{"compound": "FeN", "space_group": "F-43m", "system": "(110) surface, ending in FeN over FeN", "method": "r²SCAN", "m_loc of the uppermost Fe sites [Bohr magnetons]": 2.87}
{"compound": "defect chalcopyrite CdAl₂Te₄", "system": "vacancy on the Al sublattice (V_Al), site 2b at 0 0 0.5", "method": "r2SCAN+rVV10 with HSE06 band edges", "remark": "further charges may be stable", "emission bandwidth at 300 K for electron capture by a center of charge -2 [eV]": 0.27}
{"compound": "α-Al₂O₃", "space_group": "R3̄c", "system": "complex of a N substitutional on O and a Mg substitutional on Al (N_O–Mg_Al)", "method": "r²SCAN", "remark": "Mg_Al–N_O(-2) is lower with its parts further apart", "pair binding energy (energy released on pairing) for Mg_Al′ + N_O′ → (Mg_Al–N_O)′′ [eV]": -1.01}
{"compound": "Ga2SiSe", "space_group": "I-42d", "system": "Se on Si's site", "method": "HSE", "remark": "further charges may be stable", "(0/2+) defect level above the top of the valence band [eV]": 1.55, "(0/2+) defect level below the bottom of the conduction band [eV]": 0.20}
{"compound": "Ca13Al14", "space_group": "C2/m", "system": "(001) surface, ending in half a plane of Ca over Al", "method": "r²SCAN", "work function Φ [eV]": 3.12}
{"compound": "monoclinic FeP₃O₁₁", "space_group": "C2/c", "system": "(101̄) facet, O termination above O, from the bulk band edges", "method": "HSE", "E_vac − E_VBM [eV]": 10.69}
{"compound": "triclinic Ge₂O₃F₂", "space_group": "P1̄", "system": "(110) facet, a half layer of F termination above GeF", "method": "r²SCAN", "calculated surface band gap [eV]": 2.26}
{"compound": "monoclinic Hg₂CdS₃", "space_group": "Cc", "system": "vacancy on the S sublattice (V_S), site 4a at 0.37 0.42 0.12, in the growth that favours it most", "method": "r2SCAN+rVV10 with HSE06 band edges", "remark": "further charges may be stable", "defect formation energy of the +2 charge state for E_F at the valence band edge [eV]": -0.31, "defect formation energy of the 0 charge state for E_F at the valence band edge [eV]": 1.17}
{"compound": "tetragonal Al₂S₃", "system": "vacancy on the Al sublattice (V_Al), site 8e at 0 0.25 0.2", "method": "r2SCAN with HSE06 band edges", "remark": "further charges may be stable", "(1+/3+) defect level above the top of the valence band [eV]": 0.20, "(1+/3+) defect level below the bottom of the conduction band [eV]": 2.38, "(2-/1+) defect level above the top of the valence band [eV]": 0.79, "(2-/1+) defect level below the bottom of the conduction band [eV]": 1.79, "(3-/2-) defect level above the top of the valence band [eV]": 1.07, "(3-/2-) defect level below the bottom of the conduction band [eV]": 1.52}
{"compound": "CaF2", "space_group": "Fm-3m", "system": "O on F's site", "method": "HSE", "remark": "the host may rearrange around O_F(+2); the host may rearrange around O_F(+1)", "(1+/2+) defect level above the top of the valence band [eV]": 0.86, "(1+/2+) defect level below the bottom of the conduction band [eV]": 8.59}
{"compound": "IrPTe", "space_group": "Pbca", "system": "interstitial H, in the growth that favours it most", "method": "r2SCAN with HSE06 band edges", "defect formation energy of the +1 charge state for E_F at the valence band edge [eV]": 1.01, "defect formation energy of the -1 charge state for E_F at the valence band edge [eV]": 3.32}
{"compound": "ThAu2In", "space_group": "Fm-3m", "system": "(110) surface, ending in ThAu2In over ThAu2In", "method": "r²SCAN", "work function Φ [eV]": 3.97}
{"compound": "trigonal Sr₃Fe₃TaSi₂O₁₄", "space_group": "P321", "method": "r2SCAN+U", "energy above the convex hull [meV per atom]": 10, "ρ [g/cm3]": 4.79, "spin-orbit-corrected formation energy per atom [eV/atom]": -2.824}
{"compound": "4H-SiC", "system": "complex of a N substitutional on C and a Mg substitutional on Si (N_C–Mg_Si)", "method": "HSE", "(0/1+) defect level above the top of the valence band [eV]": 0.29, "(0/1+) defect level below the bottom of the conduction band [eV]": 2.85, "(1-/0) defect level above the top of the valence band [eV]": 0.69, "(1-/0) defect level below the bottom of the conduction band [eV]": 2.45}
{"compound": "Nb₂.₂₅Ti₀.₇₅B₄", "space_group": "Immm", "system": "random alloy", "method": "r²SCAN", "ΔH_f [eV/atom]": -0.90}
{"compound": "α-Sb₂Te₃", "system": "Ti interstitial (Tiᵢ)", "method": "HSE", "(2+/3+) defect level above the top of the valence band [eV]": 0.25, "(2+/3+) defect level below the bottom of the conduction band [eV]": 0.20}
{"compound": "tetragonal Li₂GeF₆", "space_group": "P4₂/mnm", "system": "native F interstitial (Fᵢ), in the growth that favours it most", "method": "r2SCAN with HSE06 band edges", "formation energy (E_F = E_g/2) [eV]": 1.71}
{"compound": "orthorhombic KBrO₄", "space_group": "Pnma", "system": "(001) facet, O termination above O and K", "method": "r²SCAN", "isotropic surface stress f (tensile positive) [N/m]": 0.3}
{"compound": "InGaZnO4", "space_group": "P2/m", "system": "Hf on In's site next to Hf on In's site, an ordered alloy", "method": "HSE", "pair binding energy (energy released on pairing) for Hf_In• + Hf_In• → (Hf_In–Hf_In)•• [eV]": 0.04}
{"compound": "Cu2In2Te3S", "space_group": "C2", "system": "Sn on In's site", "method": "r2SCAN+rVV10 with HSE06 band edges", "emission linewidth at 300 K for hole capture by the 0 charge state [eV]": 0.26}
{"compound": "orthorhombic BaSrZnAs₂", "space_group": "Cmc2₁", "system": "(010) facet, Ba termination above As", "method": "r2SCAN+rVV10", "surface energy σ [J/m2]": 0.82}
{"compound": "monoclinic ScV₃O₉", "space_group": "C2/c", "system": "(101̄) facet, a half layer of O termination above VO, O and O, from the bulk band edges", "method": "r²SCAN", "CBM depth below vacuum [eV]": 6.45}
{"compound": "trigonal Fe₅Si", "space_group": "P3̄m1", "system": "(0001) facet, Si termination above Fe", "method": "r²SCAN", "work function Φ [eV]": 4.89}
{"compound": "Cr2GaC", "space_group": "P63/mmc", "system": "dilute Cu solute", "method": "r²SCAN", "remark": "it replaces Ga; with a chemical potential of -0.42 eV for the replaced atom", "heat of solution with respect to the pure elemental solute [eV]": 0.54}